Calculated properties

When C on O's site in a stack of monoclinic HfO2(010) between TiN(001) electrodes with 7.5 more O per nm² (1.0 Å from the electrode's outer plane at interface 1, at a site bonded to 1 Hf + 1 Ti, 9.4×10¹³ per cm²) is calculated with LAK (remark: one site in one model; the defect moves or rebonds away from this site; not checked against measurements), the defect formation energy (DFE) at the electrode's E_F, w.r.t. C(graphite) and molecular O2 is 5.92 eV.